DFT results

Q: What does GGA-PBEsol give for the band of the antisymmetric Mo-Cl stretch of Cl bonded to Mo (one mode per cell) at the reacting site after the step O-H* + (O)2MoCl3* → (O)3MoCl2* + HCl (earlier: MoCl5 binds at O-H and loses Cl as HCl, then the grafted group loses Cl as HCl to another O-H) on OH-terminated amorphous SiO2 (4.1 OH nm⁻²) (1.5 nm² cell) (remark: such values missed their lab check in r2SCAN+rVV10; one small patch, and a learned potential made the glass; the product may have lower forms; less sure, as it couples to atoms that were held)?
A: The band position (harmonic approximation) is 404 1/cm.